First-principles data

Calculations on the reaction CH2CH* → C2H2* + H* on Ir(100) with r²SCAN+rVV10//rev-vdW-DF2 (remark: the same calculation in rev-vdW-DF2 missed its lab check) yield an activation barrier relative to the adsorbed reactant of 0.22 eV.